Calculations on Ba1 Ga1 H1 Pb1 (P3m1) with DFT (PBE) yield a density of 6.68 g/cm³, an energy above competing phases of 29 meV/atom, a cohesive energy of 2.86 eV/atom and a states at Fermi level of 0.01 per eV per atom.